Simulation summary

mBEEF run on orthorhombic cobalt phosphosulphide [Pmn2₁, No. 31], (0 1 0) surface plane, 17.5 Å thick film (remark: doubtful: it includes the strain energy of another functional's geometry) finished: surface energy = 1.49 J m⁻²